Simulation summary

Crystal  System  Functional  Remark  Minimum pseudocubic lattice parameter [Å]  Intermediate axis length of the pseudocubic unit cell [Å]  max(a_pc, b_pc, c_pc) [Å]
non-polar orthorhombic (Pbcn) HfO2 with Ti on 3.12% of the cation sites  stress-free, one quasi-random Hf31TiO64 cell  DFT (r2SCAN)  not checked against measurements  4.895  5.211  5.733
ZrO2 (monoclinic, P21/c)  polar-phase (011) in-plane lattice, ε_∥ = -1%, this phase in its lowest-energy epitaxial orientation  DFT (r2SCAN)  not checked against measurements  5.145  5.233  5.425
aluminum- and niobium-codoped HfO2, space group Pbcn (No. 60), cation-site fractions 3.12% Al and 3.12% Nb  stress-free, Hf30AlNbO64 SQS supercell, one configuration  DFT (r2SCAN)  not checked against measurements  4.886  5.199  5.720
cation–anion co-doped tetragonal ZrO2 (P42/nmc) with Al on 6.25% of cation sites and F on 3.12% of anion sites  stress-free, Zr30Al2O62F2 SQS supercell, one configuration  DFT (PBEsol)  not checked against measurements  5.056  5.060  5.189
vacancy-compensated Cd-doped Hf0.5Zr0.5O2 (monoclinic, P21/c) with 3.12% Cd on cation sites and 1.56% vacancies on O sites  stress-free, Zr16Hf15CdO63 SQS supercell, one configuration  DFT (LDA)  not checked against measurements  5.076  5.162  5.241
tetragonal (P42/nmc) ZrO2 with Gd on 6.25% of the cation sites and compensating vacancies on 1.56% of the O sites  clamped to the polar phase's (111) plane at -1% biaxial strain, in its own lowest orientation, one quasi-random Zr30Gd2O63 cell  DFT (LDA)  not checked against measurements  5.036  5.051  5.109
vacancy-compensated La-doped HfO2 (monoclinic, P21/c) with 12.5% La on cation sites and 3.12% vacancies on O sites  polar-phase (001) in-plane lattice, ε_∥ = 0%, this phase in its lowest-energy epitaxial orientation, single quasirandom Hf28La4O62 supercell  DFT (r2SCAN)  not checked against measurements  5.107  5.289  5.354
monoclinic P21/c phase of ZrO2 with 12.5% of its cations replaced by La, one adjacent cation plane after another along the c axis of the polar phase, and 3.12% of its O atoms removed for charge neutrality  no external stress, supercell composition Zr28La4O62  hybrid DFT (HSE06)  not checked against measurements  5.198  5.254  5.382